DFT results

* WMn3Co4P4 (Pm), +1.5% biaxial strain in the (100) plane: GGA-PBE a 5.808 Å, b-axis lattice constant 3.558 Å, unit-cell edge length c 6.829 Å, volumetric mass density 8.335 g/cm3, average distance from each atom to its closest neighbor 2.289 Å, smallest first-neighbour distance of cobalt 2.180 Å
* trigonal HgMnTe2 (P-3m1): GGA-PBEsol (remark: doubtful) a 3.631 Å, unit-cell edge length c 8.994 Å, ⟨d⟩ from the Hg site to its 8 NNs 3.605 Å
* MoReSe4 (P-6m2), at 1 GPa: PBE+D3(BJ) a 3.245 Å, unit-cell edge length c 12.53 Å, volumetric mass density 8.690 g/cm3, average distance from each atom to its closest neighbor 2.524 Å, smallest first-neighbour distance of selenium 2.522 Å, longest Se–neighbour distance in the first coordination sphere 2.526 Å
* 3C-GeC, +1.2% [111] uniaxial strain: GGA-PBE a 4.622 Å, volumetric mass density 5.694 g/cm3, average distance from each atom to its closest neighbor 1.998 Å, smallest first-neighbour distance of carbon 1.998 Å, longest C–neighbour distance in the first coordination sphere 2.013 Å, ⟨ε⊥⟩ -0.117 %